Simulation summary

| compound | method | remark | thermodynamic threshold (T = 0 K) [eV] |
|---|---|---|---|
| the gas-phase dissociative electron attachment e⁻ + Si(CH2Ph)(OMe)3 → Si(CH2Ph)(OMe)2 + OCH3⁻ | r2SCAN-D4//ωB97X-D3(BJ) | not checked against measurements | 3.49 |
| dissociative electron attachment to gas-phase GeH3(CF3) yielding GeH2(CF3)⁻ + H | ωB97M-V//ωB97X-D3(BJ) | not checked against measurements | 1.13 |
| the gas-phase dissociative electron attachment e⁻ + RuI4 → RuI3 + I⁻ | CCSD(T)//ωB97X-D3(BJ) | not checked against measurements | -1.21 |
| ion-pair production in the gas phase (e + IF5 → IF4⁺ + F⁻ + e) | B2GP-PLYP-D3(BJ)//ωB97X-D3(BJ) | not checked against measurements | 10.05 |
| H-atom loss on electron ionization of gaseous RuH2(CO)3 (products: RuH(CO)3⁺ + H + 2 e⁻) | CCSD(T)//ωB97X-D3(BJ) | not checked against measurements | 10.18 |
| dissociative electron capture by gaseous Ga(SiCl3)Cl2 to form the GaCl2⁻ anion and neutral SiCl3 | r2SCAN-D4//ωB97X-D3(BJ) | not checked against measurements | -0.30 |
| gas-phase EI fragmentation pathway SiClBr2I + e⁻ → SiClBr2 + I⁺ + 2e⁻ | PBE0-D3(BJ)//ωB97X-D3(BJ) | not checked against measurements | 13.33 |
| gas-phase EI fragmentation pathway W(O)H + e⁻ → WO + H⁺ + 2e⁻ | ωB97M-V//ωB97X-D3(BJ) | not checked against measurements; a ground state's spin is unsure | 16.12 |
| dissociative electron attachment to gas-phase Si(SH)4 forming SH⁻ and Si(SH)3 | PBE0-D3(BJ)//ωB97X-D3(BJ) | not checked against measurements | 1.41 |
| gas-phase dissociative ionization e⁻ + MoCl(NMe2) → MoCl⁺ + NMe2 + 2 e⁻ | B2GP-PLYP-D3(BJ)//ωB97X-D3(BJ) | not checked against measurements | 11.18 |
| the gas-phase dissociative ionization e⁻ + RuCl2(CO) → RuCl2⁺ + CO + 2 e⁻ | r2SCAN-D4//ωB97X-D3(BJ) | not checked against measurements | 11.13 |
| O-atom loss on electron ionization of gaseous RuO3 (products: RuO2⁺ + O + 2 e⁻) | r2SCAN-D4//ωB97X-D3(BJ) | not checked against measurements | 14.58 |